Simulation summary

## Hf on Si's site near the interface of monoclinic HfO2(001) on amorphous SiO2, 0.9 Å into the amorphous SiO2 from interface 2, at a site bonded to 4 O, Fermi level at the VBM of monoclinic HfO2, against hcp Hf and Si
DFT (r2SCAN) results
remark: one site in one model; not checked against measurements
defect formation energy in charge state 0: -1.69 eV
defect formation energy in charge state -1: 3.06 eV

## RuCp2 adsorbed on bare tetragonal SrTiO3(001), SrO-ended, molecularly adsorbed at 0.83 per nm²
r²SCAN+rVV10 results
remark: the real surface's reconstruction is left out
E<sub>def</sub>(surface): 0.03 eV
distortion energy of the adsorbate, E<sub>dist</sub>,ads: 0.03 eV
interaction energy of adsorbate and substrate frozen in their adsorbed geometries: -1.05 eV
nonlocal dispersion component of E<sub>ads</sub>: -0.44 eV

## missing oxygen atom in amorphous In-Zn oxide with an In-to-Zn atomic ratio of 5:1, Δμ = 0 relative to ½O<sub>2</sub>, E<sub>F</sub> = CBM, sample 5 with 174 atoms
DD-PBE0 results
remark: a learned potential made the glass; not checked against measurements; corrected for the glass's own relaxation
lowest defect formation energy over all sites, charge state +2: 1.58 eV

## copper (space group Fm-3m), random substitution of copper by tungsten, 12.0 defects per 100 lattice sites
r²SCAN on PBEsol geometries results
rough proportion of the projected density of states (PDOS) at the Fermi energy due to copper: 62 %
rough proportion of the projected density of states (PDOS) at the Fermi energy due to tungsten: 38 %

## Mg at an W site in a-W<sub>39</sub>Si<sub>23</sub>N<sub>38</sub>, mean across local environments, one per site
RPBE on r²SCAN geometries results
remark: not checked against measurements; a learned potential made the glass; only 2 sites gave a value; sites were chosen for an easy hop of the host's atom
excess activation energy of vacancy-mediated hopping over W's own (hop barrier difference less vacancy binding): -0.76 eV

## Nb6/Rh(111), lowest-energy geometry found, no chemical reaction with the support
DFT (PBEsol) results
remark: the same calculation in r2SCAN+rVV10 missed its lab check
cluster binding energy per atom vs. separated adatoms on the surface (positive = bound): -0.23 eV
reaction energy for cluster(N) → cluster(N−1) + isolated adatom, all adsorbed: -0.12 eV
formation energy per atom with respect to bulk metal: 0.26 eV
dissociation energy into adsorbed 4-atom and 2-atom clusters: 0.18 eV
dissociation energy into adsorbed 3-atom and 3-atom clusters: 0.05 eV

## amorphous In-Ga-Zn-O (In:Ga:Zn = 5:1:3), O atom (bonded to 3 In; 3.38 Å from the defect) at an O vacancy with one H 3.8 Å away (charge -1; as H on metal; the missing O was bonded to 1 Ga and 2 Zn; the metals nearest to the vacant site are In at 1.6 Å, In at 1.8 Å, Zn at 1.9 Å, Zn at 3.5 Å and In at 3.6 Å)
LAK on r²SCAN geometries results
remark: such values missed their lab check; a learned potential made the glass; it may ionize in a larger cell; metals trap two of the electrons, and in HSE06 such forms are almost never as stable as charge +1
¹⁷O quadrupolar coupling constant C_Q: 3.80 MHz

## alpha-quartz SiO2 (space group P3221), As on Si's site next to Hf on Si's site, charge 0, spin 1/2, about C1 symmetry
PBEsol on HSE06 geometries results
remark: this charge is never the stable one
spin population summed over all As atoms: 0.40 electrons
spin population summed over all Hf atoms: 0.00 electrons
spin population summed over all O atoms: 0.57 electrons
spin population summed over all Si atoms: 0.02 electrons

## amorphous In-Zn oxide (In:Zn = 1:3), Zn atom (bonded to 5 O and 1 H; to 5 O without the defect; 2.07 Å from the defect) at an O vacancy holding one H (charge -1; as H on metal; the missing O was bonded to 1 In and 3 Zn; nearest metals Zn at 1.3 Å, In at 2.0 Å, Zn at 2.1 Å, Zn at 2.3 Å and Zn at 3.1 Å)
DFT (r2SCAN) results
remark: not checked against measurements; a learned potential made the glass; it may ionize in a larger cell; metals trap two of the electrons, and in HSE06 such forms are almost never as stable as charge +1; without the cell's charged background, about 0.2 eV higher per unit of positive charge; with the core hole its sign may differ
Zn 1s XPS binding energy shift (initial-state approximation) referenced to the mean of all Zn sites in the defect-free film: -0.16 eV
initial-state ΔBE(Zn 1s) vs. the same atom without the defect: 0.03 eV

## the aqueous conversion of [Cd(C2H4NO2)(OH)(H2O)4] (octahedral, singlet, ligand bound by 1 amine N) to [Cd(C2H4NO2)(OH)(H2O)2] (trigonal bipyramidal, singlet, ligand bound by 1 amine N and 1 carboxyl O), balanced by liquid water; ligand, in any protonation state: glycinate
PBE0-D3(BJ)/SMD//B3LYP-D4 with no outer waters results
remark: not checked against measurements
standard Gibbs energy difference (products − reactants) at 25 °C: -28.2 kJ mol⁻¹

## B diffusion along the coincidence interface of W(001) with TiN(001), lattices matched 8:9 by surface cells, in-plane rotation 45°, TiN lattice strained to fit by -0.2% and -0.2%
RPBE results
remark: the same calculation in r2SCAN missed its lab check; an idealized interface
energy barrier for interstitial boron migration parallel to [010]: 2.97 eV
energy barrier for interstitial boron migration parallel to [-100]: 2.97 eV

## oxygen interstitial near the heterointerface of an amorphous HfO<sub>2</sub> film on amorphous InGa<sub>3</sub>Zn<sub>2</sub>O<sub>8</sub>, interface 2, 0.0 Å deep in a-HfO<sub>2</sub>, charge +2 bonded to 2 O, charge -2 bonded to 2 Hf + 1 In + 1 Zn
hybrid DFT (HSE06) results
remark: one site in one model; includes a wider rearrangement of the stack; the defect moves or rebonds away from this site; not converged with the cell's size; this method missed its lab check; includes rebonding
1D configuration coordinate offset ΔQ, charge states 0/-2: 26.7 amu^½ Å

## one Pb atom on free-standing single-layer 1H-MoS<sub>2</sub> with a lone substitutional Nb on one Mo position
r²SCAN+rVV10 results
remark: this method missed its lab check
−ΔE<sub>ads</sub> at the most stable site, relative to the free atom: 2.61 eV
E<sub>TS</sub> − E<sub>free</sub> atom for penetration through the sheet: 5.26 eV
energy change on moving one Pb atom from the bulk to its most stable site: 0.50 eV
saddle-point energy for Pb permeation through the sheet, relative to bulk Pb: 8.36 eV
ΔE<sub>min</sub> (ref. adatom on pristine sheet): -1.49 eV
energy relative to an adatom on the pristine sheet at the transition state for passing through: 6.38 eV

## a free-standing (001) film of 2 cation layers cut from tetragonal (P42/nmc) Hf0.5Zr0.5O2, indexed on a 3.6 × 3.6 × 5.2 Å cell, Hf and Zr in alternate planes, with 2 H2O taken up on each face per 26 Å² cell
r²SCAN on r²SCAN+rVV10 geometries results
remark: not checked against measurements; it may have no barrier to the lower form; only metastable
energy with respect to the bulk monoclinic (P21/c) phase and isolated H<sub>2</sub>O at 0 K: 100.5 meV per cation

## fcc Ir Σ5(001) twist GB with Ag solute, boundary loaded with 1.35 solute atoms per nm²
DFT (PBEsol) results
remark: the same calculation in r2SCAN missed its lab check
strongest-binding-site segregation energy, relative to the most stable site in bulk Ir (negative if bound): -0.85 eV

## cuprite (red copper oxide), Mg-for-Cu substitution, total spin moment of 0 μB in the +1 charge state and 1 μB in the 0 charge state
DFT (r2SCAN) results
remark: it has rearranged away from the named sites; depends on the cell's size; this method missed its lab check
(+/0) charge transition level above the VBM: 0.55 eV
(+/0) charge transition level below the CBM: 0.24 eV

## W(110) surface carrying 3.5 adsorbed bromine atoms per nm², with no termination before adsorption, surface unit cell of 0.85 nm²
RPBE//r²SCAN+rVV10 results
remark: r2SCAN+rVV10 missed its lab check on level shifts
electronic work function: 4.09 eV
ΔΦ relative to the unmodified surface: -0.56 eV

## single C atom on free-standing 1H-WS<sub>2</sub> (monolayer), two S vacancies, one per face, at the shortest possible distance, landing-site geometry
r²SCAN+rVV10 results
ω<sub>max</sub> of the guest (harmonic, fixed sheet): 767 1/cm
harmonic wavenumber ν̃ of the 2nd highest guest mode (rigid membrane): 766 1/cm
guest harmonic frequency ω (mode 3 in descending order, sheet held stationary): 505 1/cm

## bare Si(001)-2×1, band of the Si-C stretch of CH3 bonded to Si (one mode per cell) at the reacting site after the step SiH3CH3(g) → SiH2CH3* + H* (at the two atoms of one dimer (bare Si and bare Si)), 2.4 nm² supercell
r²SCAN+rVV10 results
remark: not checked against measurements; the product may have lower forms
IR intensity per cell with the field normal to the surface: 15 km/mol

## tetragonal (P42/nmc) ZrO<sub>2</sub> co-doped with 6.25 at.% Mg and 6.25 at.% W (cation basis), relaxed lattice parameters and positions (zero stress), one Zr<sub>28</sub>Mg<sub>2</sub>W<sub>2</sub>O<sub>64</sub> SQS, no configurational averaging
DFT (LDA) results
remark: not checked against measurements; the tetragonal cell is distorted, and is tetragonal only on average
theoretical energy gap (counting any defect levels): 2.86 eV

## gaseous SiCpH2⁻, singlet, anion of: (cyclopentadienyl)dihydridosilicon
ωB97X-D3(BJ) results
Hirshfeld charge q(Si): -0.20 e
Hirshfeld partial charge on the cyclopentadienyl (Cp) ligand: -0.48 e
q<sub>Hirshfeld</sub> of each terminal H on the central Si: -0.16 e

## 4H-SiC (space group P63mc), Be on Si's site next to Ga on Si's site, 4H polytype, charge 0, spin 1/2, on the hexagonal site of Si and the hexagonal site of Si, about C1 symmetry, nucleus: Ga with 4 C at 1.97 to 2.09 Å, part of the defect, 3.57 Å from the atom with the most spin
r²SCAN on HSE06 geometries results
remark: not fully relaxed; probably depends on the cell's size; the isotropic part lacks core polarization; in a test radical the isotropic part was over 25% off the all-electron value
⁶⁹Ga isotropic hyperfine coupling: -32.3 MHz
Ga-69 dipolar hyperfine constant A<sub>dip</sub> (A∥ = A<sub>iso</sub> + 2A_dip): 4.83 MHz

## wurtzite aluminium nitride (space group P6<sub>3</sub>mc), Au-for-Al substitution, total spin moment of 1 μB in the -1 charge state and 0 μB in the -2 charge state
DD-r²SCAN results
remark: the carrier changes its orbital on the way; from an extrapolated curve; such barriers missed their lab check, and real ones can be far lower
classical barrier for hole capture at charge state -2 (configuration-coordinate diagram): 2.02 eV

## zinc blende indium monophosphide, Sb-for-In substitution, total spin moment of 0 μB in the +2 charge state and 1 μB in the +1 charge state
DD-r²SCAN results
(2+/+) charge transition level above the VBM: 0.83 eV
(2+/+) charge transition level below the CBM: 0.65 eV

## (100)-oriented Si<sub>0.5</sub>Ge<sub>0.5</sub> (2×1 surface reconstruction, termination of 1 Cl/dimer atom), one impact of a neutral 50 eV Ar atom, incident at 55° from the normal, on a line that passes 1.64 Å from Cl 2.0 Å above the top and 1.44 Å from Cl 1.9 Å above the top, slab at 0 K, at the moment of the greatest force on the projectile
PBEsol on r²SCAN geometries results
remark: not checked against measurements; one trajectory, not a mean
potential energy V (zero for the slab at rest with the projectile far away): 11.36 eV

## a bilayer of SnSSe (Se-Sn-S from the bottom) on SnSe2 in AbC BaC stacking, sites lettered from the bottom, anions in capitals, strained to a common lattice
HSE06 on r²SCAN+rVV10 geometries results
remark: not checked against measurements
theoretical energy gap: 1.32 eV

## BaTiO<sub>3</sub>-based perovskite alloy with 1 Y on the Ti sublattice and 1 F on the O sublattice per 8 formula units, most stable configuration found, fully relaxed, P1 symmetry, pseudocubic a ≤ b ≤ c
DFT (PBEsol) results
remark: not checked against measurements; the cell is polar, so this may be a frozen ferroelectric's response; includes local shifts around the defects
polarization P from ionic displacements and formal charges: 22.4 μC/cm²

## dissociation of adsorbed SiH<sub>3</sub>N(CH<sub>3</sub>)<sub>2</sub> into adsorbed N(CH<sub>3</sub>)<sub>2</sub> and SiH<sub>3</sub> on the Ni/Si-terminated NiSi(111) surface bearing 8.6 CO per nm², 1.16 nm² surface supercell
harmonic transition-state theory on r²SCAN+rVV10//rev-vdW-DF2 results
remark: the same calculation in rev-vdW-DF2 missed its lab check on clean surfaces' barriers; the surface itself rearranges; the layer rearranges into a higher form than its reference, and a lower one may exist; only an estimate, as no saddle converged; may be too fast, as any rise to the separated fragments isn't counted
200 °C forward rate constant, log10(k/s⁻¹): -16.0
300 °C forward rate constant, log10(k/s⁻¹): -11.5
400 °C forward rate constant, log10(k/s⁻¹): -8.4
log10 of the reactive sticking coefficient at 300 °C, neglecting site blocking by the layer: -24.3

## the second transition state in the aqueous cleavage of the Si-Si bond of Si(OH)3-SiH2PH2 (a cluster model of phosphorus-doped silicon) by HF2⁻, 3 further explicit waters, etchant at 1 mol/L, associative path; at this point: Si-Si breaks
ωB97M-V/SMD//B3LYP-D4 results
Wiberg bond index (WBI) for the Si-Si bond to the departing group: 0.26
IAO charge on the central Si atom: 1.89 e
IAO charge on the leaving Si: -0.17 e

## cleavage of SiH<sub>2</sub>Cl<sub>2</sub>* into SiH<sub>2</sub>Cl* + Cl* on a NbSi<sub>2</sub>(10-12) slab terminated by Si and pre-covered by 7.8 CH<sub>3</sub>O per nm², 1.53 nm² surface supercell
r²SCAN+rVV10//rev-vdW-DF2 results
remark: the same calculation in rev-vdW-DF2 missed its lab check on clean surfaces' barriers; the surface itself rearranges; an adsorbed state may be short-lived; it may split as it lands; the layer rearranges into a higher form than its reference, and a lower one may exist; only an estimate, as no saddle converged; further bonds break past the saddle
barrier height from the adsorbed reactant to the transition state: 1.65 eV

## elementary step CH<sub>3</sub>CH<sub>2</sub>OH* ⟶ CH<sub>2</sub>CH<sub>2</sub>OH* + H* on a Ru(0001) surface precovered with 2,4-dimethylpentadienyl (C7H11) at 1.3 nm⁻², 1.59 nm² cell, dmpd: 2,4-dimethylpentadienyl
optB88-vdW//rev-vdW-DF2 results
remark: not checked against measurements
surface reaction energy ΔE, each adsorbate in its own cell: -0.12 eV

## iridium(IV) oxide (space group P4<sub>2</sub>/mnm), C in an interstitial position, C kicks out one O and occupies its site, CH<sub>4</sub> and H<sub>2</sub> partial pressures of 1 bar each, neglecting compound formation
RPBE on rescaled r²SCAN geometries results
remark: not checked against measurements
log₁₀ solubility of C (C/host atomic ratio) at 100 °C: -58.0
log₁₀ solubility of C (C/host atomic ratio) at 400 °C: -29.9
log₁₀ solubility of C (C/host atomic ratio) at 800 °C: -16.6